V_O + F near the interface of o-Hf$_{0.5}$Zr$_{0.5}$O$_2$(100) on amorphous SiO$_2$, 0.7 Å from interface 1, on the orthorhombic Hf$_{0.5}$Zr$_{0.5}$O$_2$ side
functional: r2SCAN meta-GGA
remark: one site in one model; a lower state of another sort isn't counted; not checked against measurements
binding energy (positive if bound) relative to interstitial F 3.5 Å into the orthorhombic Hf0.5Zr0.5O2 (Fermi level at the VBM of orthorhombic Hf0.5Zr0.5O2): 2.84 eV
binding energy (positive if bound) relative to interstitial F 3.5 Å into the orthorhombic Hf0.5Zr0.5O2 (Fermi level at mid-gap of orthorhombic Hf0.5Zr0.5O2): 2.84 eV